bare TiN(100), reaction SiH3(NSi2H6) → SiH3* + NSi2H6* at a full inhibitor layer of aniline (bound by aniline → C6H6N* + ½ H2; 4.5 per nm²), less one molecule per cell,, 1.78 nm² cell, gas at 10 Pa; transition-state theory on rev-vdW-DF2//r2SCAN+rVV10 (remark: not checked against measurements; from a constrained structure, not a true saddle; the product can fall back, so it assumes a further step that takes 1 s; the top may be a constrained point on the way into the layer; with estimated vibrations); log10 of the net rate per site in s⁻¹, ignoring competing reactions (150 °C): -8.0; log10 of the net rate per site in s⁻¹, ignoring competing reactions (250 °C): -9.6; log10 of the net rate per site in s⁻¹, ignoring competing reactions (350 °C): -10.6
clean Mo(110) surface, reaction [C4H9S]* + Ta(NtBu)(NMe2)3 → NMe2* + [C4H9S]Ta(NtBu)(NMe2)2 (Ta(NtBu)(NMe2)3 = (tert-butylimido)tris(dimethylamido)tantalum) at a full inhibitor layer of butanethiol (bound by BuSH → C4H9S* + ½ H2; 5.9 per nm²), less one molecule per cell,, simulation cell cross-section 1.54 nm²; rev-vdW-DF2//r2SCAN+rVV10 (remark: not checked against measurements; a structure isn't fully relaxed; a surface atom is drawn up, over an unknown barrier; from a constrained structure, not a true saddle; its electronic state is in doubt); activation barrier (from the adsorbed state): 6.82 eV
Cu(100) carrying one Cl per two surface atoms in fourfold hollows, c(2×2) ordered, reaction MoO2Cl2 → MoOCl2* + O*, simulation cell cross-section 1.01 nm²; rev-vdW-DF2//r2SCAN+rVV10 (remark: r2SCAN+rVV10 missed its lab check on barriers); activation barrier (from the adsorbed state): 2.19 eV; transition-state energy (relative to the separated reactants): 1.84 eV
clean distorted cubic-phase TaN(100), inhibitor layer of (dimethylamino)trimethylsilane (bound by SiMe3(NMe2) → SiC5H14N* + ½ H2), simulation cell cross-section 1.54 nm²; rev-vdW-DF2//r2SCAN+rVV10 (remark: r2SCAN+rVV10 missed its lab check on layers' densities and losses; its electronic state is in doubt); saturation coverage (until sites run out or further molecules gain over 0.7 eV less than the first): 1.9 molecules per nm²
amorphous HfO2 with 6.7 OH per nm², reaction Hf(NMe2)4 → HfC8H24N4(H)* (in which the surface's O-H bond parts, with what it took from the surface in brackets; Hf(NMe2)4 = tetrakis(dimethylamido)hafnium) at a full inhibitor layer of benzotriazole (bound by benzotriazole + OH* → C6H4N3* + H2O; 4.2 per nm²), 1.19 nm² cell, gas at 10 Pa; transition-state theory on ωB97M-V//r2SCAN+rVV10 (remark: not checked against measurements; a product has no bond to the surface, and might desorb; includes a rearrangement of the surface; one patch of a glass that a learned potential made; other bonds change too; the inhibitors move aside, over an unknown barrier; with estimated vibrations); log10 of the net rate per site in s⁻¹, ignoring competing reactions (150 °C): -20.9; log10 of the net rate per site in s⁻¹, ignoring competing reactions (250 °C): -18.0; log10 of the net rate per site in s⁻¹, ignoring competing reactions (350 °C): -15.9
F-terminated amorphous Al2O3 (7.2 F nm⁻²), reaction F* + MoCl5 → Cl* + MoFCl4, in-plane cell area 1.11 nm², pressure of the gas 10 Pa; transition-state theory on rev-vdW-DF2//r2SCAN+rVV10 (remark: this method missed its lab check on sticking probabilities; includes a rearrangement of the surface; one patch of a glass that a learned potential made; other bonds change too; the adsorbed molecule has a nearly broken bond; the slab has a lower form; with estimated vibrations); Arrhenius activation energy of the reaction from the adsorbed state (250 °C): 0.35 eV; log10 of the rate constant of the reaction from the adsorbed state in s⁻¹ (250 °C): 8.7; log10 of the forward rate per site in s⁻¹, ignoring the reverse reaction (250 °C): 4.1
rutile SnO2(110) terminated by 4.7 terminal and 4.7 bridging OH groups per nm², reaction O-H* + MoO2Cl2 → O-MoO2Cl* + HCl, simulation cell cross-section 1.29 nm²; HSE06-D3(BJ)//r2SCAN+rVV10 (remark: r2SCAN+rVV10 missed its lab check on barriers; sensitive to the slab's thickness); activation barrier (from the adsorbed state): 0.73 eV; transition-state energy (relative to the separated reactants): -0.41 eV
amorphous SiO2 with 4.1 OH per nm², RuO4 adsorbed on a full inhibitor layer of (dimethylamino)dimethyl(octyl)silane (bound by SiMe2(nOct)(NMe2) + H* → SiC10H23* + C2H7N; 2.8 per nm²), 1.45 nm² cell; transition-state theory on rev-vdW-DF2//r2SCAN+rVV10 (remark: not checked against measurements; one patch of a glass that a learned potential made; the slab has a lower form; with estimated vibrations); Arrhenius activation energy of molecular desorption (250 °C): 0.37 eV; log10 of the rate constant of molecular desorption in s⁻¹ (150 °C): 11.0; log10 of the rate constant of molecular desorption in s⁻¹ (250 °C): 11.8; log10 of the rate constant of molecular desorption in s⁻¹ (350 °C): 12.4
amorphous WO3, OH coverage 4.1 nm⁻² (native WOx model), reaction O-H* + MoCl5 → O-MoCl4* + HCl at a full inhibitor layer of acetic acid (bound by AcOH + OH* → C2H3O2* + H2O; 3.4 per nm²), less one molecule per cell,, simulation cell cross-section 1.46 nm²; r2SCAN+rVV10 (remark: an unconfirmed saddle; may be too low, as electrons probably enter the slab's coarsely sampled conduction band; one patch of a glass that a learned potential made); reacting H-Cl distance at the transition state: 1.32 Å; reacting Mo-O distance at the transition state: 2.01 Å; reacting O-H distance at the transition state: 1.76 Å; reacting Mo-Cl distance at the transition state: 2.71 Å
β-Si3N4(0001) (surface groups per nm²: 6.0 Si-H, 6.0 NH), reaction Si-H* + Ru(dmbd)(CO)3 → Si-Ru(CO)3(dmbd·H)* (Ru(dmbd)(CO)3 = tricarbonyl(2,3-dimethylbutadiene)ruthenium), simulation cell cross-section 1.50 nm²; optB88-vdW//r2SCAN+rVV10 (remark: not checked against measurements); reaction energy (from the separated reactants to the adsorbed products): 0.48 eV
clean W(110) surface, reaction Hf(NMe2)4 → C8H23HfN4* + H* (by C-H scission; Hf(NMe2)4 = tetrakis(dimethylamido)hafnium) at a full inhibitor layer of (tert-butyl)(dimethylamino)dimethylsilane (bound by SiMe2(tBu)(NMe2) → SiC8H20N* + ½ H2; 2.0 per nm²), simulation cell cross-section 1.48 nm²; r2SCAN+rVV10 (remark: the inhibitors move aside, over an unknown barrier); reacting C-H distance at the transition state: 1.75 Å; reacting H-W distance at the transition state: 1.89 Å; reacting C-W distance at the transition state: 2.93 Å
clean Ru(0001) surface, reaction [C6H5N]H* + NiCp2 → [C6H5N]Ni(C5H5)* + CpH (NiCp2 = bis(cyclopentadienyl)nickel) at a full inhibitor layer of aniline (bound by aniline → C6H6N* + ½ H2; 1.9 per nm²), less one molecule per cell,, simulation cell cross-section 1.57 nm²; r2SCAN+rVV10 (remark: not checked against measurements; a spectator ligand has slipped on or left its metal); reaction energy (from the separated reactants to the adsorbed products): -1.30 eV
model ruthenium native oxide, disordered RuO2 on Ru(0001), OH density 3.8 per nm², reaction [C6H5N]H* + Ru(EtCp)2 → [C6H5N]Ru(EtCp)* + EtCpH (Ru(EtCp)2 = bis(ethylcyclopentadienyl)ruthenium) at a full inhibitor layer of aniline (bound by aniline + OH* → C6H6N* + H2O; 3.8 per nm²), in-plane cell area 1.57 nm², pressure of the gas 10 Pa; transition-state theory on r2SCAN+rVV10 (remark: not checked against measurements; a higher saddle may lie on the way; an unconfirmed saddle; one patch of a glass that a learned potential made; with estimated vibrations); log10 of the prefactor of the reaction from the adsorbed state in s⁻¹ (250 °C): 13.5
native oxide of molybdenum, modeled as amorphous MoO3 with 4.1 OH per nm², reaction Ru(EtCp)2 → C14H17Ru* + H* (by C-H scission; Ru(EtCp)2 = bis(ethylcyclopentadienyl)ruthenium) at a full inhibitor layer of (dimethylamino)trimethylsilane (bound by SiMe3(NMe2) + H* → SiC3H9* + C2H7N; 2.7 per nm²), less one molecule per cell,, in-plane cell area 1.46 nm², pressure of the gas 10 Pa; transition-state theory on HSE06-D3(BJ)//r2SCAN+rVV10 (remark: not checked against measurements; a lower path may exist; a surface atom is drawn up, over an unknown barrier; from a constrained structure, not a true saddle; one patch of a glass that a learned potential made; with estimated vibrations); Arrhenius activation energy of the reaction from the adsorbed state (250 °C): 1.07 eV; log10 of the rate constant of the reaction from the adsorbed state in s⁻¹ (250 °C): 3.3; log10 of the reverse rate constant in s⁻¹ (250 °C): 8.1; log10 of the forward rate per site in s⁻¹, ignoring the reverse reaction (250 °C): -1.4
Cl-terminated Si(100)-(2×1), one Cl per surface dimer atom, reaction RuCp2 → Ru(C5H5)* + C5H5* (opening one of the surface's Si-Si bonds; RuCp2 = bis(cyclopentadienyl)ruthenium), simulation cell cross-section 1.18 nm²; r2SCAN+rVV10 (remark: not checked against measurements); reaction energy (from the separated reactants to the adsorbed products): 2.97 eV